Simulation summary

Q: What does DFT (r2SCAN) give for intermetallic ZrW4Mo5 [P4/mmm] (remark: metallic, and in good metals electrons carry most of the heat)?
A: The Pugh ratio (K/G) is 2.11, the longitudinal wave speed cL is 5.59 km s⁻¹, the transverse elastic wave velocity vt is 3.02 km s⁻¹, the average speed of sound is 3.37 km s⁻¹, the θ_Debye is 396 K and the κ_min is 1.0 W m⁻¹ K⁻¹.

Task: estimate the DFT (r2SCAN) result for calcium silver zirconium fluoride (CaAg2ZrF8) [Pmmm].
Answer: E(VB) − E(VB−1) 0.01 eV

Task: estimate the DFT (r2SCAN) result for CaPtGeSi [Cmcm].
Answer: absorptive part of the interband relative permittivity at 0.5 eV 42, absorptive part of the interband relative permittivity at 0.75 eV 26, absorptive part of the interband relative permittivity at 1 eV 21, absorptive part of the interband relative permittivity at 1.25 eV 18, absorptive part of the interband relative permittivity at 1.5 eV 12 and absorptive part of the interband relative permittivity at 2 eV 8.3

Task: estimate the DFT (r2SCAN) result for YbThSi2O7 [C2].
Answer: hull distance 49 meV atom⁻¹, atomisation energy per atom 6.77 eV atom⁻¹, calculated density 6.24 g/cm³ and energy of formation including the spin-orbit interaction -3.383 eV atom⁻¹

Q: What does DFT (r2SCAN) give for cesium americium oxide (Cs2AmO4) [I4/mmm]?
A: The Cs 5p electron count per atom (filled states) is 5.9, the band center ε_5p − E_VBM of occupied Cs states is -7.67 eV, the Am 6d electron count per atom (filled states) is 1.6, the band center ε_6d − E_VBM of occupied Am states is -3.66 eV, the Am 5f electron count per atom (filled states) is 5.8 and the band center ε_5f − E_VBM of occupied Am states is -2.12 eV.

Q: What does DFT (r2SCAN) give for CrMn3Co4 [I4/mmm]?
A: The mean Bader charge on chromium atoms is 0.68 e, the mean Bader charge on manganese atoms is 0.43 e and the mean Bader charge on cobalt atoms is -0.50 e.

Task: estimate the r2SCAN+rVV10 result for silver manganese indium telluride (AgMn2InTe4) [I-42m].
Answer: electron effective mass in the ab plane 1.0 m0 and electron effective mass along c 0.51 m0

Q: What does r2SCAN+rVV10 give for potassium silver mercury chloride (K3Ag3HgCl8) [R-3m]?
A: The Hg–Cl nearest-neighbor distance is 2.70 angstrom, the Ag–Cl nearest-neighbor distance is 2.77 angstrom and the K–Cl nearest-neighbor distance is 3.05 angstrom.

Q: What does DFT (r2SCAN) give for intermetallic Mg3In2 [R-3m]?
A: The bulk elastic modulus is 45 GPa.

Q: What does r2SCAN+rVV10 give for K2PdBr4Cl2 [C2/m]?
A: The Pd–Cl nearest-neighbor distance is 2.33 angstrom, the Pd–Br nearest-neighbor distance is 2.48 angstrom and the K–Cl nearest-neighbor distance is 3.18 angstrom.

Task: estimate the DFT (r2SCAN) result for Sr6CdZr(BO3)6 [R-3].
Answer: B–O nearest-neighbor distance 1.36 angstrom, Zr–O nearest-neighbor distance 2.07 angstrom, Cd–O nearest-neighbor distance 2.34 angstrom and Sr–O nearest-neighbor distance 2.48 angstrom

Task: estimate the hybrid DFT (HSE06) result for CrO(PO4) [P-1].
Answer: magnitude of the largest Cr magnetic moment within atomic spheres 1.71 μ_B

Q: What does hybrid DFT (HSE06) give for vanadium tungsten selenide (VW3Se8) [P-6m2]?
A: The computed bandgap is 0.16 eV.

Task: estimate the DFT (r2SCAN) result for 2H-AuAlO2.
Answer: Pugh ratio (K/G) 2.51, longitudinal wave speed cL 5.59 km s⁻¹, transverse elastic wave velocity vt 2.85 km s⁻¹, average speed of sound 3.19 km s⁻¹, θ_Debye 426 K and κ_min 1.3 W m⁻¹ K⁻¹

Q: What does DFT (r2SCAN) give for magnesium gallium fluoride (MgGaF5) [Immm]?
A: The hull distance is 73 meV atom⁻¹, the atomisation energy per atom is 4.51 eV atom⁻¹ and the calculated density is 3.66 g/cm³.

Q: What does r2SCAN+rVV10 give for intermetallic Ba2Zn [I4/mmm]?
A: The width of the hyperbolic region is 0.00 eV and the mean imaginary dielectric constant ε₂ due to interband transitions at wavelengths of 800 to 2500 nm is 23.